Calculated properties

According to r2SCAN meta-GGA, Hg(SCN)2 [#12] has a m*_DOS,e of 1.38 m0, a density of states effective mass of holes m_dh of 1.85 m0, a minimum CB to CB+1 separation ΔE_min around the CBM of 1.78 eV, a lightest principal electron mass of 0.41 m0, a maximum directional electron effective mass of 2.84 m0 and a splitting between the spin-up and spin-down conduction band minima of 0.00 eV.
According to r2SCAN meta-GGA, a (100) slab of Ba2Sb2O5 [#11] has an ionization potential of 5.25 eV.
According to HSE06 hybrid DFT, orthorhombic LiMnO2 has a theoretical bandgap energy of 3.47 eV.
At the HSE06, as a correction to r²SCAN+rVV10 level, the (100) surface of Ag2HgGeTe2Se2 [C2] shows a HSE06 ionization potential of 5.11 eV and an E_vac − E_CBM (HSE06, most stable face) of 4.46 eV.
According to r2SCAN meta-GGA, Ba3InN [#12] has a bulk elastic modulus of 20 GPa.
According to r2SCAN meta-GGA, Fe6SiB2 [#71] has an E_form of -0.18 eV atom⁻¹.
At the r²SCAN, against HSE06's band edges level, the Rh_Si defect in AgCuHgSiSe4 [#82] shows a donor ionisation energy (E_C − E_D) of 0.11 eV and a distance of the deepest charge transition level from the closer band edge of 0.11 eV.
At the RPBE level, a (111) slab of LaNi [#63] (slab: large) shows a DFT-RPBE adsorption energy E_ads of O of -2.31 eV.
According to r2SCAN meta-GGA, a (11-22) slab of Zr5Sb3S [#193] has a work function of 3.78 eV.
According to r2SCAN meta-GGA, the (211) surface of Zr4PtGa [P4/mcc] has a specific surface energy of 1.76 J m⁻².
According to r2SCAN meta-GGA, the (110) surface of PdCd [P4/mmm] has a work function of 4.19 eV.
According to r²SCAN+D4, a (110) slab of SiTe [#62] has a specific surface energy of 0.20 J m⁻².
At the r2SCAN meta-GGA level, a (111) slab of Cu3Au-type Mn3Ge shows a specific surface energy of 1.33 J m⁻².
According to r²SCAN+rVV10, gamma-Cu3SbS3 has a crystal density of 5.19 g/cc, an energy relative to competing phases of 42 meV per atom and a cohesive energy per atom of 3.74 eV atom⁻¹. When Cu3SbS3 (skinnerite, monoclinic, P21/c) is measured, the density is 5.07 g/cm³ (single crystal).
According to r2SCAN meta-GGA, Fe3Pt13 [#38] has an average volume per atom of 14.9 Å3/atom.
According to GGA-PBEsol, a (001) slab of YRh2Ge2 [#139] has a work function of 2.95 eV.